RPBE predicts that intergranular diffusion of N in fcc Rh along the (321)[-111] symmetric tilt CSL boundary (Σ7) (remark: the same calculation in r2SCAN missed its lab check) has an energy of substitutional N relative to the lowest-energy N configuration there of 0.63 eV and a relative energy of interstitial N, referenced to the most stable N state there of 0.00 eV.